Simulation summary

| Crystal | Space group | Case | Method | Remark | Result |
|---|---|---|---|---|---|
| TiSnS2Se2 | P3m1 | neutral Ti vacancy (site 2 of 2), 48-atom cell, from the pure elements | rVV10 | doubtful: the cell, or its vacuum, may be too small for this result | formation energy 5.15 eV |
| trigonal K3ScTa2O9 | No. 164 | - | hybrid DFT (HSE06) | - | electronic density of states near the Fermi level (within about 0.4 eV) 0.437 states/eV per atom; Hill-averaged shear modulus G_H 87.77 GPa; VRH Young's modulus 220.4 GPa; stiffness matrix element C11 261.3 GPa; stiffness matrix element C12 85.33 GPa; stiffness matrix element C13 104.2 GPa |
| Zn2SSe | Pm | - | hybrid DFT (HSE06) | - | cell parameter a 6.809 Å; unit-cell parameter b 3.932 Å; lattice constant c 12.87 Å |
| tetragonal SrCoRuGe2 | No. 119 | (100) face, 4.1 Å thick film | PBEsol+SOC | - | work function 3.77 eV |
| orthorhombic Cd2HgS2Se | No. 44 | - | DFT-PBEsol | - | formation energy from the elements -0.48 eV/atom |
| tetragonal TiNbSe | No. 129 | substitutional Br impurity at the Se site, 1/8 substitution | r2SCAN+D3(BJ) | - | electronic density of states near the Fermi level (within about 0.4 eV) 0.573 states/eV per atom |
| rhombohedral AlBiS2 | No. 166 | - | r2SCAN+SOC | - | electronic density of states near the Fermi level (within about 0.2 eV) 0.125 states/eV per atom |
| tetragonal Na2TiGeO5 | No. 129 | neutral Ge vacancy, 36-atom host supercell | DFT (r2SCAN) | - | total spin magnetic moment of the cell 4 Bohr magnetons; largest single-site spin moment (m_max) 0.884 Bohr magnetons |
| cubic Cr23C6 | No. 225 | substitutional Au impurity at the Cr site (4-fold site), 1/23 substitution | DFT-PBEsol | - | substitution energy E_sub 1.00 eV |
| SrSn2Te3 | C2/m | - | r2SCAN+SOC | - | mean atomic volume 34.5 Å3/atom |
| hexagonal Y3CoAl3Sn2 | No. 189 | (10-10) face, 12.4 Å thick film | DFT-PBEsol | - | electronic density of states near the Fermi level (within about 0.2 eV) 0.582 states/eV per atom |
| cubic MnRuCoGa | No. 216 | (110) face, 6.1 Å thick film | hybrid DFT (HSE06) | - | calculated electronic band gap 0.00 eV |
| KScSe2 | - | (11-20) film, about 14 Å thick (on the ordered crystal's own axes), with Ag for the outermost K | DFT-PBEsol | - | ionization potential (IP) 5.41 eV |
| tetragonal Ba5Au2Ga | No. 140 | neutral Ba vacancy (8-fold site), 32-atom host supercell | DFT-PBEsol | - | electronic density of states near the Fermi level (within about 0.4 eV) 1.008 states/eV per atom |
| tetragonal LaPt2Zn2 | No. 139 | (100) face, 6.0 Å thick film | hybrid DFT (HSE06) | doubtful: it includes the strain energy of another functional's geometry | γ_surf 1.19 J/m² |
| hexagonal TiRhAs | No. 189 | (10-10) face, 5.6 Å thick film | DFT (r2SCAN) | - | γ_surf 1.96 J/m² |